{"compound": "InGaZnO4 (amorphous)", "system": "In atom (neighbours O at 2.09, 2.17, 2.17, 2.23 and 2.53 Å; H at 1.86 Å; nearest metal Zn at 3.01 Å; 1.86 Å from the defect) at an O vacancy holding one H (charge +1; as H on metal; the missing O was bonded to 2 In and 1 Zn; nearest metals In at 2.1 Å, In at 2.1 Å, Zn at 2.3 Å, Ga at 2.9 Å and Zn at 3.1 Å)", "method": "LAK ΔSCF on r²SCAN geometries", "remark": "not checked against measurements; a learned potential made the glass; the structure isn't a minimum in HSE06; without the cell's charged background, about 0.2 eV higher per unit of positive charge", "core-level In 3d binding-energy shift (relative to its element's mean in the defect-free film) [eV]": 0.26}